Calculated properties

HSE06 predicts that the (F_{i} + Zn_{Ga}) complex in wurtzite GaN in P63mc (charge -1, spin 1/2, about Cs symmetry, nucleus: Ga with 4 N at 1.94 to 1.95 Å, 4.14 Å from the atom with the most spin, mean of 2 alike) (remark: the isotropic part lacks core polarization) has a ⁶⁹Ga isotropic hyperfine coupling of -3.41 MHz and a b(⁶⁹Ga) (axial hf term, A∥ = a + 2b) of 1.56 MHz.